With PBE+D3, we obtain for the (110) surface of LiZn (Pm-3m) (6.4 Å film) a calculated band gap of 0.00 eV.

Calculations on the anatase-type ZrO2 (001) surface (I41/amd, No. 141) (8.1 Å thick film) with DFT-PBE yield a calculated band gap of 3.25 eV. Measurements on bulk ZrO2 (phase not stated) find a band gap of 5.8 eV.